{"formula": "MoTaSe4", "sg": "P-6m2, #187", "case": "substitutional tellurium on the selenium site (next to 3 Ta), site fraction 1/16", "xc": "r2SCAN+D3(BJ)", "remark": "doubtful", "mean density of states in a window of roughly ±0.4 eV centred on EF [states/eV per atom]": 0.300}